Calculated properties

Compound; Case; Theory; Remark; Energetically favored charge state with the Fermi level at the top of the valence band of amorphous InGaZnO4 [e]; Stable charge state at the CBM of amorphous InGaZnO4 [e]
O-vacancy complex with 2 N in place of 2 neighboring O, near the interface between amorphous SiO2 and the amorphous InGaZnO4 beneath it; depth in a-SiO2 = 0.3 Å, relative to interface 1; HISS; "one site in one model; shallow levels aren't counted; involves a charge at which two N have bonded as N2 or its anion; the defect moves or rebonds away from this site; includes a wider rearrangement of the stack"; 6; 0.00